Calculated properties

Crystal	Case	Method	Remark	CBM depth below vacuum [eV]
tin(II) sulfide	2D sheet	DFT (PBEsol)	-	3.21
SnSSe	sheet	HSE06 hybrid DFT	doubtful	5.16
MoSSe	2D sheet	r2SCAN meta-GGA	doubtful	4.02
ordered W0.5Mo0.5Se0.5STe0.5	2D sheet	DFT (PBE)	doubtful	4.37
gallium(II) telluride	2D sheet, in-plane strain: +1%, biaxial	r2SCAN meta-GGA	-	3.48
WSSe	2D sheet, in-plane strain: -1%, biaxial	DFT (PBEsol)	doubtful	3.26
SnCdSSe	2D sheet	SCAN	doubtful	3.51
In5GaSe6	2D sheet, in-plane strain: +2.4%, biaxial	rVV10	-	4.98
SnScSbTe4	2D sheet	PW91	doubtful	3.93
ordered BiBr1.5I1.5	2D sheet, +4.8% in-plane uniaxial strain perpendicular to the shortest lattice vector	PW91	doubtful	4.24
BiAs3Se2Te4	2D sheet	DFT (PBE)	doubtful	4.44
ordered BiBrCl0.5I1.5	2D sheet	HSEsol	doubtful	4.03
NbRhS4	2D sheet	DFT-LDA	-	5.78
GeSb2Se4	2D sheet	DFT-LDA	doubtful	4.80
Hf2ZrTi2S10	sheet	r2SCAN+rVV10	-	5.53
arsenic tritelluride	2D sheet, -0.75% uniaxial strain along the shortest lattice vector	PBEsol+D3(BJ)	-	4.06